DFT-HSE06 predicts that a missing O atom near the interface of Al2O3 on In0.5Ga0.5As(001) terminated by cations (0.8 Å into the amorphous Al2O3 from interface 2, the lower cation-terminated (001) face of In0.5Ga0.5As against Al2O3, at a site bonded to 1 Al + 1 Ga + 1 In) (remark: one site in one model; a metastable level; includes a wider rearrangement of the stack; a lower structure may be missing; this method missed its lab check; includes rebonding) has an ε_vert(+2→+1) − E_VBM(In0.5Ga0.5As) of 1.08 eV, a reorganisation energy released in charge state +1 after vertical charge transition from +2 of 0.73 eV and a configuration coordinate displacement ΔQ for the +2/+1 transition of 10.5 amu^½ Å.